Computed values

| Compound | Symmetry | Theory | Magnetic moment [μ_B/atom] |
|---|---|---|---|
| Rb₂LaOsO₆ | No. 225 | r2SCAN | 0.09 |